Computed values

Q: What does HSE06 on r2SCAN geometries give for an In atom (neighbours O at 2.10, 2.13, 2.15 and 2.17 Å; nearest metal Zn at 3.15 Å; 1.93 Å from the defect) with the most spin in its sphere at an O vacancy (charge +1; the missing O was bonded to 2 In, 1 Ga and 1 Zn; nearest metals In at 1.9 Å, Zn at 2.3 Å, In at 2.8 Å, Ga at 3.3 Å and Ga at 3.4 Å) in a-InGaZnO$_{4}$ (cooling rate 270 K/ps) (remark: not checked against measurements; a learned potential made the glass; it may ionize in a larger cell; this method's Ga and In couplings were 30 to 70% too small in two measured radicals; the isotropic part lacks core polarization; this form is never the stable one in HSE06)?
A: The isotropic ¹¹⁵In hyperfine coupling is 4848 MHz, the principal ¹¹⁵In hyperfine value (smallest in size) is 4763 MHz, the principal ¹¹⁵In hyperfine value (middle in size) is 4771 MHz and the principal ¹¹⁵In hyperfine value (largest in size) is 5010 MHz.